With PBEsol, we obtain for the band of the O-H stretch of weakly hydrogen-bonded OH bonded to Si (3 modes per cell) at the reacting site before the step La-O-H* + HfCl4 → La-O-HfCl3* + HCl (earlier: LaCp3 binds at O-H and loses Cp as CpH, then H2O replaces the grafted group's Cp with OH, releasing CpH (twice)) on SiO2(101) (α-cristobalite, 4.9 single silanols/nm²) (supercell cross-section 1.6 nm²) (remark: not checked against measurements; other bonds also changed, which the equation doesn't show; rough, from few k-points) an infrared intensity (per cell, summed over both in-plane directions) of 830 km/mol.